DFT results

According to HSE06 on r²SCAN+rVV10 geometries, polar o-HfO2 with 6.25% of the cations replaced by Sc and 1.56% of the O sites left vacant as compensation ((001) film at +2% biaxial strain, one quasi-random Hf30Sc2O63 cell) (remark: not checked against measurements) has a calculated electronic band gap (counting any defect levels) of 5.07 eV.
At the r²SCAN+rVV10 level, TiO2 in its rutile form ((111) film strained 25% of the way to the lattice of WO2, space group C2/c) (remark: not checked against measurements) shows a calculated electronic band gap of 2.25 eV.
At the HSE06 on r²SCAN+rVV10 geometries level, polar orthorhombic (Pca21) HfO2 with Si on 6.25% of the cation sites ((111) film at -1% biaxial strain, one quasi-random Hf30Si2O64 cell) (remark: not checked against measurements) shows a calculated electronic band gap (counting any defect levels) of 6.01 eV.
At the DD-PBE0 on r²SCAN+rVV10 geometries level, Ruddlesden-Popper Sr2TiO4 ((001) film at -2% biaxial strain, space group I4/mmm) (remark: not checked against measurements) shows a calculated electronic band gap of 3.95 eV.
At the r²SCAN level, t-phase (P42/nmc) HfO2 with Ce dopants on 12.5% of cation sites filling adjacent cation planes in turn, planes normal to c in the polar phase (stress-free, Hf28Ce4O64 cell) (remark: not checked against measurements; the tetragonal cell is distorted, and is tetragonal only on average) shows a calculated electronic band gap (counting any defect levels) of 2.24 eV.
According to LDA, antipolar orthorhombic (Pbca) HfO2 with Y on 6.25% of the cation sites and Ta on 6.25% of the cation sites (stress-free, one quasi-random Hf28Y2Ta2O64 cell) (remark: not checked against measurements) has a calculated electronic band gap (counting any defect levels) of 3.75 eV.
At the LDA level, monoclinic HfO2, space group P21/c, with Ti substituted on 12.5% of the cation sublattice (clamped to the polar phase's (111) plane at -2% biaxial strain, in its own lowest orientation, one quasi-random Hf28Ti4O64 cell) (remark: not checked against measurements; the monoclinic phase is strongly distorted) shows a calculated electronic band gap (counting any defect levels) of 3.10 eV.
According to HSE06 on r²SCAN+rVV10 geometries, a brookite TiO2 supercell of 8 formula units with 2 Ti replaced by Sc and 1 O removed (lowest arrangement found, stress-free, space group P-1) (remark: not checked against measurements; the brookite cell's phonons weren't tested) has a calculated electronic band gap of 4.72 eV.
At the HSE06 on r²SCAN+rVV10 geometries level, polar orthorhombic (Pca21) ZrO2 ((001) film at +3% biaxial strain, uniform polarization reversal with the polar and spacer layers swapping roles) shows a calculated electronic band gap (at the transition state) of 5.62 eV.
According to optB86b-vdW, a 4 ML thick WS2 film stacked as AbA-CaC-AcA-CbC (sites lettered from the bottom, anions in capitals) (remark: not checked against measurements) has a calculated electronic band gap of 1.15 eV.
At the r²SCAN level, wurtzite GaN co-doped with Zn (25% of cation sites) and Nb (12.5% of cation sites) (stress-free, one quasi-random Ga30Zn12Nb6N48 cell) (remark: the same calculation in HSE06 missed its lab check) shows a calculated electronic band gap (counting any defect levels) of 1.11 eV.
According to HSE06 on r²SCAN+rVV10 geometries, polar o-HfO2 with 3.12% of the cations replaced by Ca and 1.56% of the O sites left vacant as compensation ((111) film at +3% biaxial strain, one quasi-random Hf31CaO63 cell, lowest unconstrained path found for polarization reversal in 32 formula units) has a calculated electronic band gap (at the transition state) of 5.67 eV.
At the r²SCAN+rVV10 level, the P21/c monoclinic phase of Hf0.5Zr0.5O2 with Gd dopants at 6.25% of cation sites and charge-neutralizing O vacancies at 1.56% of sites (clamped to the polar phase's (001) plane at +2% biaxial strain, in its own lowest orientation, one quasi-random Hf15Zr15Gd2O63 cell) (remark: not checked against measurements; 4f levels left out) shows a calculated electronic band gap (counting any defect levels) of 4.17 eV.
According to r²SCAN+rVV10, polar o-HfO2 with 12.5% of the cations replaced by Gd and 3.12% of the O sites left vacant as compensation ((111) film at +2% biaxial strain, one quasi-random Hf28Gd4O62 cell) (remark: not checked against measurements; 4f levels left out) has a calculated electronic band gap (counting any defect levels) of 4.23 eV.
According to HSE06 on r²SCAN+rVV10 geometries, layered hexagonal AlN doped with 8.33 cat% Sc, held flat (clamped to the wurtzite phase's (0001) plane at +2% biaxial strain, one quasi-random Al44Sc4N48 cell) (remark: this method missed its lab check) has a calculated electronic band gap (counting any defect levels) of 3.90 eV.
According to HSE06 on r²SCAN+rVV10 geometries, a brookite TiO2 supercell of 16 formula units with 1 Ti replaced by Sr and 1 O removed (lowest arrangement found, stress-free, space group P1) (remark: not checked against measurements; the brookite cell is partly reconstructed; the brookite cell's phonons weren't tested) has a calculated electronic band gap of 4.11 eV.